{"formula": "intermetallic Ag4Cu(110)", "sg": "C2/c, No. 15", "case": "film thickness 8.7 Å", "xc": "r²SCAN", "remark": "doubtful", "DOS near E_F (about ±0.2 eV) [states/eV per atom]": 0.317}
{"formula": "intermetallic Ti4Fe", "sg": "I4/m, No. 87", "xc": "rev-vdW-DF2", "DOS near E_F (about ±0.2 eV) [states/eV per atom]": 1.343}